DFT results

hexagonal lanthanum oxide [P-3m1], yttrium-for-lanthanum substitution (Y_La), in its lowest form at each charge by HSEsol (remark: the supercell may bias an open shell's anisotropy; not checked against measurements) => strain derivative of the defect formation energy, dE_f/dε, for biaxial tension in the (001) plane, q = +1, E_F at the VBM 10 meV/%, dE_f/dε for uniaxial stress ∥ [100] (ε > 0 in tension, q = +1, E_F = E_VBM, min. over orientations) -7 meV/%, formation energy change per unit tensile strain under [100] uniaxial stress, highest value over orientations, q = +1, E_F at the valence band maximum 8 meV/%
single Pt dopant replacing a host atom 0.7 Å under the Mo(111) surface by r²SCAN+rVV10 on rescaled rev-vdW-DF2 geometries (remark: the same calculation in rev-vdW-DF2 missed its lab check on pure metals) => substitution energy of Pt for Mo relative to bulk Pt and bulk Mo -0.62 eV, solute segregation energy (zero at the corresponding site 5.2 Å deep, negative where this site is more stable) -1.17 eV
h-BN [P63/mmc], Sn on B's site, with the pure elements as reservoirs by rev-vdW-DF2 with HSE06 band edges (remark: not converged with the cell's size; not checked against measurements) => defect formation energy at mid-gap 7.25 eV, stable charge state q at midgap E_F -1 e
TiCl3* → TiCl2* + Cl* on C49 TiSi2(021) (Si-terminated, a < c < b setting) by optB88-vdW//rev-vdW-DF2 (remark: the same calculation in rev-vdW-DF2 missed its lab check; the surface itself rearranges) => forward barrier E_a,fwd, referenced to the adsorbed reactant 0.43 eV
Σ11 (332)[1-10] symmetric tilt grain boundary in L12 Al3Sc by PBEsol + Landauer transport (remark: the same calculation in r2SCAN missed its lab check on pure metals' clean boundaries; a lower structure may exist; may depend on the cell's size) => areal resistance 1.50 fΩ m², mean electron reflectance 45.3 %, Landauer conductance per unit area 0.3025 ×10¹⁵ S/m²
gas-phase dissociative ionization e⁻ + GaMe(vinyl) → Ga(vinyl)⁺ + CH3 + 2 e⁻ by r²SCAN-D4//ωB97X-D3(BJ) (remark: not checked against measurements) => 0 K thermochemical threshold energy 9.16 eV
the (40-43) twin boundary in WC-type WC by DFT-PBEsol (remark: not checked against measurements) => work of separation into two free surfaces 4.74 J/m2
reaction Ta(CH3OH)N* → TaN* + CH3OH* on N-terminated ε-TaN(10-11) by harmonic transition-state theory on RPBE//rev-vdW-DF2 (remark: the barrier may be far too high, as the path may not begin at the reactant's lowest pose) => log10 k_fwd (s⁻¹) at 200 °C 0.9, log10 k_fwd (s⁻¹) at 300 °C 2.9, log10 k_fwd (s⁻¹) at 400 °C 4.4, log10 of the site-normalized backward rate constant in s⁻¹ at unit coverages, 300 °C 2.7
m-hafnium oxide, cobalt-for-hafnium substitution (Co_Hf), charge 0, spin 5/2, about C1 symmetry, nucleus: Co with 6 O at 1.85 to 2.14 Å, part of the defect and with the most spin by DD-PBE0 on HSE06 geometries (remark: transition-metal guests' couplings missed their lab check; a lower, rearranged state exists; the orbital term is left out, and may be large) => A_iso(⁵⁹Co) -132 MHz, axial part (A_∥ − A_iso)/2 of the ⁵⁹Co hyperfine coupling 35.5 MHz
Mg-substituted polar orthorhombic HfO2 with Mg on 9.38% of cation sites and 4.69% of the O sites vacant to compensate it, stress-free, one quasi-random Hf29Mg3O61 cell by DFT-r2SCAN => mean static relative permittivity at constant strain 22.2, ε_a at fixed strain (static, long axis) 18.9, static relative permittivity ε_r along the b axis at constant strain 22.8, polar-axis (c) static dielectric constant, strain-clamped 24.8
glassy InGaZnO4, In atom (bonded to 6 O; 3.46 Å from the defect) at interstitial H (charge -1; as H on metal; nearest metals Zn at 1.6 Å, In at 2.1 Å, Zn at 2.8 Å, In at 3.0 Å and Ga at 3.3 Å) by HSE06 on r²SCAN geometries (remark: such values missed their lab check, which had only other elements; a learned potential made the glass; usually not the lowest form at this charge; the sign means little, as η is near 1) => ¹¹⁵In NMR quadrupolar coupling parameter C_Q 208 MHz
In-Ga-Zn oxide (amorphous, 1:1:4 metal atomic ratio), Zn atom (bonded to 4 O; 3.78 Å from the defect) at an O vacancy (charge +2; the missing O was bonded to 1 Ga and 3 Zn; nearest metals Zn at 2.2 Å, Zn at 2.4 Å, Ga at 2.4 Å, Zn at 2.6 Å and Ga at 3.1 Å) by LAK on r²SCAN geometries (remark: such values missed their lab check; a learned potential made the glass) => ⁶⁷Zn quadrupole coupling constant (C_Q) -5.8 MHz
the reaction cyclo[CCHCHCHCHCH]* → cyclo[CCCHCHCHCH]* + H* on Mo/Si-terminated tetragonal MoSi2(110) by optB88-vdW//rev-vdW-DF2 (remark: the same calculation in rev-vdW-DF2 missed its lab check) => forward barrier E_a,fwd, referenced to the adsorbed reactant 0.33 eV
YAl3N4 [Cm], Cu on Y's site, an ordered alloy by DFT-HSE06 (remark: a further charge may be stable; this method missed its lab check) => highest stable charge q 4 e, lowest stable charge state -2 e
formation of rearranged ZrCl2(NSi2H6)⁻ and neutral Cl by DEA to ZrCl3(NSi2H6) in the gas phase by PBE0-D3(BJ)//ωB97X-D3(BJ) (remark: not checked against measurements) => 0 K thermochemical threshold energy 3.72 eV
gas-phase reaction InMe2(NCO) → InMe2 + NCO by a collision-limit estimate on PBE0-D3(BJ) (remark: not checked against measurements) => log10 k_∞ (s⁻¹), upper bound, 200 °C -25.7, log10 k_∞ (s⁻¹), upper bound, 300 °C -17.9, log10 k_∞ (s⁻¹), upper bound, 400 °C -12.5
gas-phase electron-impact dissociative ionization TaOI + e⁻ → I⁺ + TaO + 2e⁻ by PBE0-D3(BJ)//ωB97X-D3(BJ) (remark: not checked against measurements; includes a large, rough spin-orbit shift; a ground state's spin is unsure) => 0 K thermochemical threshold energy 13.52 eV
the reaction Ir(CH2CHCH2)3* → Ir(CH2CHCH2)2(CH2CCH2)* + H* on Ir(111) by r²SCAN+rVV10//rev-vdW-DF2 (remark: the same calculation in rev-vdW-DF2 missed its lab check) => forward barrier E_a,fwd, referenced to the adsorbed reactant 0.33 eV, transition-state energy referenced to the vapor-phase reactant -1.38 eV
Se/1H-WS2 (one Se atom, free-standing monolayer, one top-side V_S) by r²SCAN+rVV10 (remark: bonds of the sheet break open; the guest pulls one of the sheet's atoms from its place; the atom probably desorbs more easily than it passes) => zero-point correction to the barrier to pass through the sheet from where it lands (from above) 0.00 eV
ZnO (P63mc) with Se on 6.25% of the O sites (2.6×10²¹ cm⁻³), periodic array of neutral dopants, at the undoped r2SCAN lattice, no spin-orbit coupling by TASK on r²SCAN geometries (remark: not checked against measurements; the valence band edge is ill-defined) => shift caused by doping in the lowest of the levels split from the top of the valence band -0.091 eV, spectral weight carried by the lowest component of the split valence band maximum 51 %, shift of the second-lowest VBM sublevel (doped − undoped) 0.641 eV, spectral weight carried by the second-lowest component of the split valence band maximum 32 %
the gas-phase dissociative ionization e⁻ + Si(SiMe3)Cl2 → Si(SiMe3)Cl + Cl⁺ + 2 e⁻ by r²SCAN-D4//ωB97X-D3(BJ) (remark: not checked against measurements) => 0 K thermochemical threshold energy 17.08 eV
surface-bound CH3C(CH3)NCHCH on silicon-terminated NiSi2(111) by RPBE//rev-vdW-DF2 (remark: the same calculation in rev-vdW-DF2 missed its lab check) => E_form (ref. CH4(g), NH3(g), H2(g)) 6.98 eV
(101)-oriented α-cristobalite SiO2 with 4.9 single surface silanol groups per square nanometer, etch step (*O)3Si(CF3) + HCl(g) → (*O)3SiCl + CHF3(g) (HCl replacing CF3), 1.63 nm² cell by HSE06-D3(BJ)//r²SCAN+rVV10 with a ωB97M-V cluster correction (remark: r2SCAN+rVV10 missed its lab check on barriers) => forward barrier from the adsorbed state 2.82 eV, transition-state energy relative to the separated reactants 2.54 eV, transition-state energy relative to the adsorbed products 4.19 eV
gas-phase reaction Hf(NMe2)2(OiPr)2 → Hf(NMe2)2(OiPr) + OiPr by PBE0-D3(BJ) (remark: not checked against measurements) => BDE at 298 K 485.4 kJ/mol, molar reaction entropy Δ_rS_m at 298 K and 1 bar 183 J/(mol K)